At the r2SCAN meta-GGA level, Y5BiS4 in C2/m shows an Y–S nearest-neighbor distance of 2.74 Å and an Y–Bi nearest-neighbor distance of 3.02 Å.
According to r2SCAN+U, CaTi$_2$O$_4$ in Pnma has a Ti–O nearest-neighbor distance of 1.96 Å and a Ca–O nearest-neighbor distance of 2.37 Å.
According to r2SCAN+U, Ce2SiO4Se in Pbcm has a Si–O nearest-neighbor distance of 1.63 Å, a Ce–O nearest-neighbor distance of 2.49 Å and a Ce–Se nearest-neighbor distance of 3.01 Å.
At the r2SCAN meta-GGA level, ScPdAl$_3$ in Pnma shows a Pd–Al nearest-neighbor distance of 2.43 Å and a Sc–Al nearest-neighbor distance of 2.97 Å.
At the r2SCAN meta-GGA level, MgHfZnGa in Pmmm shows a Hf–Ga nearest-neighbor distance of 2.84 Å and a Mg–Zn nearest-neighbor distance of 2.84 Å.
According to r2SCAN meta-GGA, LaAg$_5$Ga$_2$ in Immm has an Ag–Ga nearest-neighbor distance of 2.58 Å and a La–Ga nearest-neighbor distance of 3.20 Å.
According to r2SCAN meta-GGA, MoCrIr$_2$ in I4/mmm has a Cr–Ir nearest-neighbor distance of 2.71 Å and a Mo–Ir nearest-neighbor distance of 2.71 Å.
According to r2SCAN meta-GGA, VPd$_3$Cu$_2$ in P4/mmm has a Pd–Cu nearest-neighbor distance of 2.59 Å and a V–Pd nearest-neighbor distance of 2.69 Å.